DFT results

Task: estimate the harmonic transition-state theory on rev-vdW-DF2 result for the reaction Si3H8* → SiH3SiH2SiH2* + H* on Ru/Si-terminated CsCl-type RuSi(110) precovered with 7.2 Cl per nm² (0.97 nm² cell) (remark: this method missed its lab check on clean surfaces' barriers; the surface itself rearranges; the layer rearranges into a higher form than its reference, and a lower one may exist; the barrier may be too high, as the path starts above the reactants' lowest state; the saddle has no imaginary mode on a rigid slab; the saddle is mainly another motion than the bond's breaking).
Answer: log10 of the backward rate constant in s⁻¹ (300 °C, per site at unit coverages) 12.6

Q: What does harmonic transition-state theory on RPBE//rev-vdW-DF2 give for the reaction Hf(MeCp)2* → Hf(cyclo[C(CH2)CHCHCHCH])(MeCp)* + H* on Hf/N-terminated HfN(100) (remark: an adsorbate's ring lies on the surface, and has nearly left its metal; the barrier may be too low, as DFT didn't follow the whole path)?
A: The log10 of the backward rate constant in s⁻¹ (300 °C, per site at unit coverages) is -1.4.